Simulation summary

Q: What does r2SCAN+rVV10 give for Ba₄As₂P in I4̄2d?
A: The Ba 5p electron count per atom (filled states) is 6.0, the mean energy of the filled barium 5p states measured from the Fermi level is -12.83 eV, the As 4s electron count per atom (filled states) is 1.8, the mean energy of the filled arsenic 4s states measured from the Fermi level is -8.79 eV, the As 4p electron count per atom (filled states) is 4.8 and the mean energy of the filled arsenic 4p states measured from the Fermi level is -0.75 eV.

Q: What does r2SCAN+rVV10 give for Sr₂YInTe₅ in Cmc2₁?
A: The conduction-band effective mass is 0.33 m0.

Q: What does r2SCAN+SOC give for FeBe4Si in F-43m?
A: The spin splitting of the valence band is 0.00 meV and the spin splitting of the conduction band is 43 meV.

Q: What does HSE06 give for Cu₂AsO₅ in Cmcm?
A: The maximum magnitude of the atomic-sphere moment μ(Cu) is 0.88 Bohr magnetons and the maximum magnitude of the atomic-sphere moment μ(O) is 0.21 Bohr magnetons.

Q: What does r2SCAN+U give for Ca₂FeRhO₆ in P2₁/c?
A: The Ca 3d contribution to N(EF) in states per eV per Ca atom is 0.024, the Fe 3d contribution to N(EF) in states per eV per Fe atom is 0.057, the Rh 4d contribution to N(EF) in states per eV per Rh atom is 0.93 and the O 2p contribution to N(EF) in states per eV per O atom is 0.16.

Q: What does r2SCAN give for Sr₄SnSi₃ in Pmm2?
A: The average Bader charge of Sr is 1.31 e, the average Bader charge of Sn is -1.21 e and the average Bader charge of Si is -1.34 e.

Q: What does r2SCAN+rVV10 give for Sr₂InBi₄ in P4̄m2?
A: The mean Bader atomic volume of strontium is 21.2 Å3, the mean Bader atomic volume of indium is 28.7 Å3 and the mean Bader atomic volume of bismuth is 43.0 Å3.

Task: estimate the r2SCAN result for Zr3RhAl3Si2 in P-62m.
Answer: colour parameter L* 76, a* value 4, CIELAB b* (+ yellow, − blue) 2 and CIELAB chroma C* 5

Task: estimate the r2SCAN result for YAu₂Ga in P6₃/mmc.
Answer: C11 161 GPa, C12 96.6 GPa, C13 74.4 GPa, C33 168 GPa and C44 40.6 GPa

Q: What does r2SCAN shifted to the HSE06 gap give for CaGeO₃ in C2/c?
A: The b-axis refractive index at 589 nm is 1.70, the a-axis refractive index at 589 nm is 1.70 and the refractive index along c* at a wavelength of 589 nm is 1.80.

Q: What does r2SCAN give for La₂ScCo₉ in R3̄m?
A: The La 5d electron count per atom (filled states) is 2.7, the mean energy of the filled lanthanum 5d states measured from the Fermi level is -2.53 eV, the La 4f electron count per atom (filled states) is 0.3, the mean energy of the filled lanthanum 4f states measured from the Fermi level is -1.65 eV, the Sc 3d electron count per atom (filled states) is 1.8 and the mean energy of the filled scandium 3d states measured from the Fermi level is -2.30 eV.

Task: estimate the r2SCAN result for Bi₃Mg₂Nb₃O₁₄ in R3̄m.
Answer: shortest Mg–O distance 1.95 Å, shortest Nb–O distance 1.96 Å and shortest Bi–O distance 2.36 Å

Task: estimate the HSE06 result for SnSbO₄ in I4₁md.
Answer: calculated SOC-corrected band gap 0.00 eV

Q: What does r2SCAN+rVV10 give for MgCdSn₂As₄ in I4̄?
A: The mean Bader atomic volume of magnesium is 7.2 Å3, the mean Bader atomic volume of cadmium is 23.4 Å3, the mean Bader atomic volume of tin is 24.9 Å3 and the mean Bader atomic volume of arsenic is 35.1 Å3.

Task: estimate the r2SCAN result for Na₄Ti₅O₁₂ in C2/m.
Answer: conduction-band effective mass 5.20 m0

Q: What does r2SCAN+rVV10 give for Tl₃Ba₂UTe₆ in C2/m?
A: The electron DOS mass mde is 8.1 m0, the conduction band effective density of states Nc at room temperature is 5.8e+20 per cm³, the ΔE to next CB (same spin) is 0.01 eV, the valence-band hole effective mass is 1.1 m0, the hole density-of-states effective mass is 1.5 m0 and the Nv at room temperature is 4.6e+19 per cm³.